Simulation summary

| crystal | system | theory | remark | reaction energy for Si doping from alpha-cristobalite, expelling monoclinic-phase HfO2 [eV per Si] | change in vacuum-level offset upon doping (face nearer the dopants minus far face) [eV] |
|---|---|---|---|---|---|
| unsupported (111) nanosheet comprising 6 cationic layers of m-Hf0.5Zr0.5O2 (P21/c) | Hf and Zr in alternate planes, bare, doped with 1 Si for Hf per 49 Å² cell, dopants in the outermost cation layer | PBEsol on r²SCAN+rVV10 geometries | not checked against measurements; includes a lasting rearrangement of the host | 0.279 | 0.31 |